DFT results

Mn2CoNi (Pmmm), +2.4% biaxial strain in the (010) plane by r2SCAN (remark: doubtful: the average over energy may be far from the value at the Fermi level itself, and can even change the other way) => density of states within about 0.4 eV of the Fermi level 0.760 states/eV per atom, spin polarisation near the Fermi level -40.50 %
rhombohedral Y6MoO12 (R-3) by MACE-MPA-0 (machine-learned potential) => elastic constant C44 67.14 GPa, Poisson's ratio (Hill average) 0.306, longitudinal speed of sound in a polycrystal 6.486 km/s, transverse speed of sound in a polycrystal 3.426 km/s, elastic Debye temperature 473.6 K
monoclinic GeSi2O6 (C2), ε_biax = +1% in the (010) plane by PBE (remark: doubtful) => hole mass (harmonic mean over directions) 3.560 m_e
monoclinic W3MoS4Se4 (Cm) by PET-OMat-S+D3(BJ) (machine-learned potential) => volume 18.7 Å³/atom